DFT results

* tetragonal Ba-Sn compound Ba3Sn2 (P4/mbm), (210)-oriented surface: r²SCAN+rVV10 work function 2.28 eV